First-principles data

compound	case	functional	remark	result
GaN(0001), with three Cl for every four top Ga atoms	etch step *GaCl + *N + HF(g) + HF(g) → *GaCl-F + *N-H + HF(g) (HF splitting its H-F bond over GaCl and N, with a second HF as the proton's relay), reactant-state bonds at one N centre: r(N–Ga) = 1.93/1.94/1.95/1.98 Å, cell area = 1.05 nm²	ωB97M-V//r²SCAN+rVV10	not checked against measurements; a better way to the gas may need less; other bonds change too; the polar slab has an unscreened field; the product isn't quite the equation's	reaction energy of the product desorption step 0.06 eV
otherwise clean Ge(001)-2×1, with one C atom as the first atom's partner in its dimer	reaction H* + H* → H2(g) (recombinative desorption) at neighbouring atoms of two dimers in one row (Ge-H and Ge-H), 2.56 nm² cell	r²SCAN+rVV10	not checked against measurements; a structure isn't fully relaxed; includes a rearrangement after desorption; its electronic state is in doubt	E_des (product) -0.35 eV
amorphous SiO2 with 4.1 OH per nm²	etch step (*O)SiF3 + H2O(g) → *OH + SiF3(OH)(g) (H2O breaking the last Si-O back bond; once the site has reacted with 2 HF), at a site where one Si atom starts bonded to F at 1.56, F at 1.57, F at 1.57, O at 1.60 Å, 1.45 nm² cell	rev-vdW-DF2//r²SCAN+rVV10	not checked against measurements; a better way to the gas may need less; one patch of a glass that a learned potential made; one site of one small amorphous model; the surface is metastable, as it has a lower form	reaction energy of the product desorption step 0.65 eV
H-covered Ge(001)-2×1	reaction H* + H* → H2(g) (recombinative desorption; both atoms leave one Ge atom) with both atoms from the first of two neighbouring top atoms that aren't dimerised (GeH-H and SnH-H), 2.56 nm² cell	r²SCAN+rVV10	not checked against measurements; includes a rearrangement after desorption	E_des (product) -0.22 eV
aminated m-HfO2(001) with 3.8 bridging NH2 and 3.8 bridging OH per nm²	etch step *Hf + *NH2 + HF(g) → *Hf-F + NH3(g) (HF turning NH2 into NH3), lateral cell area of 1.06 nm²	rev-vdW-DF2//r²SCAN+rVV10	not checked against measurements; a better way to the gas may need less; the surface is metastable, as it has a lower form	reaction energy of the product desorption step 1.07 eV
α-phase Al2O3(0001) surface after hydroxylation, with an areal density of bridging OH of 15.3 nm⁻²	reaction O-H* + Zr(NMe2)4 → O-Zr(NMe2)3* + HNMe2 (first ligand exchange), 1.37 nm² slab cell	rev-vdW-DF2//r²SCAN+rVV10	not checked against measurements; includes a rearrangement after desorption	E_des (product) -0.25 eV
F-covered Ru(0001) (1.0 F atoms per nm² on the terrace)	etch step *RuO + *F → RuOF(g) (the Ru is an adatom, and takes F from the terrace), lateral cell area of 1.01 nm²	RPBE//r²SCAN+rVV10	not checked against measurements; a structure isn't fully relaxed; its electronic state is in doubt; the open-shell product is less sure	reaction energy of the product desorption step 3.60 eV; ΔE_des of the volatile product from its most stable adsorbed configuration located 4.07 eV
β-Si3N4(0001) (OH: 6.0 nm⁻², NH: 6.0 nm⁻²)	etch step (*N)2SiF2 + HF(g) + NH3(g) → (*N)SiF3 + *NH + NH3(g) (HF breaking the Si-N back bond, with NH3 as the proton's relay; once the site has reacted with 1 HF; the site also has a dative bond to *NH2), periodic slab with a lateral area of 1.50 nm²	r²SCAN+rVV10	not checked against measurements; a better way to the gas may need less; the surface is metastable, as it has a lower form	energy required to desorb the volatile reaction product 0.63 eV
fluorinated (-111)-oriented slab of monoclinic ZrO2 with 18.0 × 10¹⁴ fluorine atoms per cm²	ligand transfer F* + SiCl4 → Cl* + SiFCl3, which hands Cl to a top Zr atom (originally bonded to 5 F and 3 O), lateral cell area of 1.33 nm²	RPBE//r²SCAN+rVV10	not checked against measurements; includes a rearrangement after desorption; the starting site has a lower form; the surface is metastable, as it has a lower form	reaction energy of the product desorption step -1.54 eV
biaxially strained Cl-covered Si(001)-(2×1), ε = −3.0%	reaction SiH4(g) + Cl* → H* + SiH3Cl(g) (exchange with a surface group; the two bonds swap partners) at a surface Si atom, 2.22 nm² slab cell	ωB97M-V//r²SCAN+rVV10 with a CCSD(T) cluster correction	not checked against measurements; includes a rearrangement after desorption	E_des (product) -0.19 eV
Cl-covered W(110) (3.5 Cl atoms per nm² on the terrace)	etch step *WOCl3 + *Cl → WOCl4(g) (the W is an adatom, and takes Cl from the terrace), lateral cell area of 1.13 nm²	rev-vdW-DF2//r²SCAN+rVV10	not checked against measurements; its electronic state is in doubt	ΔE_des of the volatile product from its most stable adsorbed configuration located 4.60 eV
bare r-GeO2(110) (r = rutile)	etch step *Ge + *OH + HF(g) → *Ge-F + H2O(g) (HF turning OH into H2O; once the site has reacted with 1 HF), lateral cell area of 1.07 nm²	rev-vdW-DF2//r²SCAN+rVV10	not checked against measurements; a better way to the gas may need less; sensitive to the slab's thickness	reaction energy of the product desorption step 1.90 eV
hydroxylated β-Ga2O3(010), with 5.8 terminal OH and 5.8 bridging OH per nm²	etch step *Ga + *OH + HF(g) → *Ga-F + H2O(g) (HF turning OH into H2O), 1.37 nm² cell	RPBE//r²SCAN+rVV10	not checked against measurements; a better way to the gas may need less	energy required to desorb the volatile reaction product 0.48 eV
Re(0001) with 3.8 F per nm² on its terrace	etch step *ReF3 + *F → ReF4(g) (the Re is an adatom, and takes F from the terrace), 1.05 nm² cell	rev-vdW-DF2//r²SCAN+rVV10	not checked against measurements; the open-shell product is less sure; the path was followed in a higher electronic state	reaction energy of the product desorption step 3.73 eV
NiAl(110) surface carrying 1.1 F atoms per nm² on its terrace	etch step *Ni + *F → NiF(g) (the Ni is an adatom, and takes F from the terrace), lateral cell area of 0.92 nm²	r²SCAN+rVV10	not checked against measurements; the open-shell product is less sure	reaction energy of the product desorption step 3.90 eV; ΔE_des of the volatile product from its most stable adsorbed configuration located 4.07 eV
unmodified anatase TiO2(101)	etch step *OH + *OH → *O + H2O(g) (H2O forming from OH and a neighbouring OH; once the site has reacted with 2 HCl), lateral cell area of 1.16 nm²	ωB97M-V//r²SCAN+rVV10	not checked against measurements	reaction energy of the product desorption step 0.70 eV